Computed values

At the DD-r2SCAN level, the vacancy–Si complex (v(O)–Si(Ga)) in IGZO (InGaZnO₄) (P2/m, monoclinic) (with its cations ordered, on the O site with 2 Ga + 2 Zn neighbours at a mean 1.99 Å, net spin 1 μB at charge +2 and 0 μB at charge +1, in a metastable form at charge +2) (remark: one charge is never the lowest (negative U); the pair isn't bound at some charges) shows a transition level above valence band (+2/+1) of 2.35 eV and a transition level below conduction band (+2/+1) of 1.73 eV.

According to HSE06, Os on C's site in C (Fd-3m) (net spin 1 μB at charge +1 and 0 μB at charge 0) has a transition level above valence band (+1/0) of 0.42 eV and a transition level below conduction band (+1/0) of 4.87 eV.

At the HSE06 level, the vacancy–vacancy complex (v(Ga)–v(As)) in ZB gallium arsenide (in its lowest form at each charge) shows a transition level above valence band (+1/0) of 0.11 eV, a pressure coefficient of the transition level's height above the valence band (+1/0) of -23 meV/GPa and a pressure coefficient of the transition level's depth below the conduction band (+1/0) of 140 meV/GPa.

According to rev-vdW-DF2, Ni_ad on free-standing ML InSe (remark: such values missed their lab check) has a transition level above valence band (+2/+1) of -1.13 eV, a transition level below conduction band (+2/+1) of 2.59 eV and a transition level relative to the vacuum level (+2/+1) of -7.28 eV.

At the r2SCAN+rVV10 + spin-orbit coupling level, a vacancy of Mo in free-standing monolayer 2H-MoTe2 (remark: such values missed their lab check) shows a transition level above valence band (+1/0) of 0.02 eV, a transition level below conduction band (+1/0) of 1.02 eV, a transition level relative to the vacuum level (+1/0) of -4.93 eV, a transition level above valence band (0/-1) of 0.62 eV, a transition level below conduction band (0/-1) of 0.41 eV and a transition level relative to the vacuum level (0/-1) of -4.32 eV.

According to G0W0 from r2SCAN + r2SCAN relaxation energies, Ga replacing Dy in dysprosium oxide (Dy₂O₃) (Ia3̄, cubic) (on the 8a site with 6 O neighbours at a mean 2.28 Å) (remark: the host's gap may be too narrow; the carriers probably lie mostly on the host's atoms; not converged with the cell's size; not checked against measurements; 4f levels left out) has a transition level above valence band (0/-2) of 4.87 eV.

At the r2SCAN with HSE06 band edges level, interstitial Ta in wurtzite GaN (P63mc) (remark: a lower state may be missing; spin-orbit coupling matters here, and is left out; less sure for a partly filled d or f shell; an unsure finite-size correction; the host's gap may be too narrow; the guest may have taken a host atom's site) shows a transition level above valence band (+3/+2) of 2.32 eV and a transition level below conduction band (+3/+2) of 0.89 eV.

At the rev-vdW-DF2 level, In on B's site beside an adatom of H in free-standing monolayer h-BN (remark: such values missed their lab check) shows a transition level above valence band (0/-1) of 2.00 eV and a transition level relative to the vacuum level (0/-1) of -3.97 eV.

According to HSE06, the N dopant at the O site of amorphous In-Ga-O with cation ratio In:Ga = 1:1 (at an O site originally bonded to Ga at 1.85 Å, Ga at 1.88 Å, Ga at 2.04 Å) (remark: a learned potential made the glass; not checked against measurements, and a related check on crystals missed; one site in one model) has a transition level above valence band (+1/-1) of 2.32 eV.

At the r2SCAN+rVV10 with HSE06 band edges + a hydrogenic model with r2SCAN's band mass level, Gd on Sn's site in alpha-SnO (P4/nmm) (remark: an unsure finite-size correction; this method missed its lab check; 4f levels left out) shows a transition level above valence band (+1/0) of 0.26 eV and a transition level below conduction band (+1/0) of 0.01 eV.

At the HSE06 level, O interstitial in an amorphous In-Ga mixed oxide (In:Ga = 3:1 by moles of metal) (at a site where it rests at charge 0 as a peroxide ion, with O bonded to Ga at 2.03 Å, Ga at 2.03 Å, In at 2.22 Å, and O bonded to In at 2.25 Å, In at 2.29 Å) (remark: a learned potential made the glass; not checked against measurements, and a related check on crystals missed; one site in one model) shows a transition level above valence band (0/-2) of 1.57 eV.

According to HSE06, interstitial Pd in alpha-quartz SiO2 (P3221) (remark: a lower state may be missing; less sure for a partly filled d or f shell; the host's gap may be too narrow; this method missed its lab check) has a transition level above valence band (+2/+1) of 1.00 eV, a transition level below conduction band (+2/+1) of 6.82 eV, a transition level above valence band (+1/0) of 4.34 eV and a transition level below conduction band (+1/0) of 3.48 eV.

At the HSE06 level, an interstitial Ag atom in GeSi₃ (P4̄m2, tetragonal) (an ordered alloy) (remark: a lower state may be missing; a less sure level; may be too deep; less sure for a partly filled d or f shell; this method missed its lab check) shows a transition level above valence band (+1/0) of 0.88 eV and a transition level below conduction band (+1/0) of 0.04 eV.

At the r2SCAN with HSE06 band edges level, an interstitial Al atom in zirconia (ZrO₂) (Pca2₁, orthorhombic) (remark: a lower state may be missing; a charge may not be stable; the host's gap may be too narrow; the carriers probably lie mostly on the host's atoms) shows a transition level above valence band (+1/0) of 4.64 eV, a transition level below conduction band (+1/0) of 0.85 eV, a transition level above valence band (0/-1) of 4.70 eV and a transition level below conduction band (0/-1) of 0.80 eV.

At the DD-RSH-CAM level, Sb replacing Ga in alpha-gallium oxide (R3̄c, rhombohedral) (remark: the host's gap may be too wide) shows a transition level above valence band (+2/0) of 4.89 eV and a transition level below conduction band (+2/0) of 1.01 eV.

According to r2SCAN with HSE06 band edges, As replacing Zr in HZO (HfZrO₄) (Cmmm, orthorhombic) (remark: the host's gap may be too narrow; this method missed its lab check) has a transition level above valence band (+1/-1) of 2.70 eV and a transition level below conduction band (+1/-1) of 2.60 eV.

According to HSE06, isolated Zr adatom on an unsupported 1T-ZrSe₂ monolayer (remark: such values missed their lab check) has a transition level above valence band (+2/+1) of 0.46 eV, a transition level below conduction band (+2/+1) of 0.74 eV, a transition level relative to the vacuum level (+2/+1) of -5.71 eV, a transition level above valence band (+1/0) of 0.71 eV, a transition level below conduction band (+1/0) of 0.49 eV and a transition level relative to the vacuum level (+1/0) of -5.47 eV.

According to r2SCAN+rVV10, substitutional defect As_Sn in an unsupported 1T-SnS₂ sheet one monolayer thick (remark: the carrier is lower when delocalised; such values missed their lab check) has a transition level above valence band (+2/+1) of -1.04 eV, a transition level below conduction band (+2/+1) of 3.00 eV and a transition level relative to the vacuum level (+2/+1) of -8.16 eV.

At the HISS level, Ge on Si's site next to a vacancy of N in beta-Si3N4 (P63/m) (on the N site with 3 Si neighbours at a mean 1.73 Å, net spin 1 μB at charge 0 and 0 μB at charge -1, in a metastable form at charge -1) (remark: this method missed its lab check) shows a transition level above valence band (0/-1) of 3.56 eV and a transition level below conduction band (0/-1) of 3.07 eV.

At the r2SCAN+rVV10 + spin-orbit coupling level, OH on P's site in free-standing monolayer phosphorene (remark: such values missed their lab check) shows a transition level above valence band (0/-1) of 1.75 eV, a transition level below conduction band (0/-1) of -0.71 eV and a transition level relative to the vacuum level (0/-1) of -3.45 eV.

According to r2SCAN+rVV10, Bi on S's site in free-standing monolayer 2H-WS2 (remark: such values missed their lab check) has a transition level above valence band (+1/0) of -0.09 eV, a transition level below conduction band (+1/0) of 2.07 eV, a transition level relative to the vacuum level (+1/0) of -6.04 eV, a transition level above valence band (0/-1) of 0.91 eV, a transition level below conduction band (0/-1) of 1.06 eV and a transition level relative to the vacuum level (0/-1) of -5.04 eV.

According to r2SCAN with HSE06 band edges + a hydrogenic model with r2SCAN's band mass, interstitial P in bixbyite In2O3 (Ia-3) (remark: a lower state may be missing; an unsure finite-size correction; the host's gap may be too narrow) has a transition level above valence band (+3/+2) of 2.38 eV and a transition level below conduction band (+3/+2) of 0.23 eV.

According to r2SCAN with HSE06 band edges, an interstitial As atom in B-tantalum pentoxide (remark: a lower state may be missing; an unsure finite-size correction; the host's gap is unsure) has a transition level above valence band (+5/+3) of 2.67 eV and a transition level below conduction band (+5/+3) of 2.07 eV.

According to dielectric-dependent range-separated hybrid r2SCAN, the S-on-Mo substitutional defect in suspended monolayer 2H-MoS₂ subjected to 4% equibiaxial tension (remark: a charge is only barely stable; such values missed their lab check) has a transition level above valence band (+1/0) of 0.09 eV, a transition level below conduction band (+1/0) of 1.66 eV and a transition level relative to the vacuum level (+1/0) of -6.27 eV.

At the r2SCAN with HSE06 band edges level, an interstitial W atom in zinc-blende aluminum arsenide (F4̄3m, cubic) (remark: a lower state may be missing; spin-orbit coupling matters here, and is left out; less sure for a partly filled d or f shell) shows a transition level above valence band (+2/+1) of 0.58 eV, a transition level below conduction band (+2/+1) of 1.51 eV, a transition level above valence band (+1/0) of 1.13 eV and a transition level below conduction band (+1/0) of 0.96 eV.

At the G0W0 from r2SCAN + r2SCAN relaxation energies level, B replacing O in cubic yttrium oxide (remark: the host's gap may be too narrow; not converged with the cell's size; not checked against measurements) shows a transition level above valence band (0/-1) of 4.70 eV.

According to G0W0 from r2SCAN + r2SCAN relaxation energies, Na replacing Y in trigonal yttrium oxyfluoride (remark: a charge may not be stable; the host's gap may be too narrow; the carriers probably lie mostly on the host's atoms; not converged with the cell's size; not checked against measurements) has a transition level above valence band (0/-1) of 2.39 eV and a transition level above valence band (-1/-2) of 1.74 eV.

According to HSE06 + a hydrogenic model with r2SCAN's band mass, an interstitial P atom in argutite (germanium dioxide) (remark: a lower state may be missing; the host's gap may be too narrow; this method missed its lab check) has a transition level above valence band (+3/+2) of 3.61 eV, a transition level below conduction band (+3/+2) of 0.20 eV, a transition level above valence band (+2/+1) of 3.72 eV, a transition level below conduction band (+2/+1) of 0.09 eV, a transition level above valence band (+1/0) of 3.78 eV and a transition level below conduction band (+1/0) of 0.02 eV.

According to r2SCAN with HSE06 band edges, an interstitial Ni atom in zinc-blende silicon carbide (remark: a lower state may be missing; less sure for a partly filled d or f shell; a charge may not be stable) has a transition level above valence band (+2/+1) of 0.18 eV and a transition level below conduction band (+2/+1) of 2.05 eV.

At the HSE06 level, Si replacing O in baddeleyite-type hafnium oxide (on the 4e site with 3 Hf + 1 O neighbours at a mean 2.19 Å) (remark: the host's gap may be too narrow) shows a transition level above valence band (+4/+2) of 3.35 eV, a transition level below conduction band (+4/+2) of 2.34 eV, a transition level above valence band (+2/0) of 4.30 eV, a transition level below conduction band (+2/0) of 1.38 eV, a transition level above valence band (0/-2) of 4.76 eV and a transition level below conduction band (0/-2) of 0.92 eV.

According to HSE06, substitutional defect Ru_Hf in an unsupported 1T-HfS₂ sheet one monolayer thick (remark: a charge is only barely stable; such values missed their lab check) has a transition level above valence band (+1/0) of 0.07 eV, a transition level below conduction band (+1/0) of 2.12 eV and a transition level relative to the vacuum level (+1/0) of -6.99 eV.

At the HSE06 on r2SCAN geometries level, an Mo atom inserted into amorphous Ga₂O₃ (mean over cells' lowest sites) (remark: not checked against measurements; a learned potential made the glass; charge or spin leaves the guest in some cells; an electronic state is unsure; a charge between them is left out, as it didn't stay on the guest) shows a transition level above valence band (+3/0) of 3.38 eV.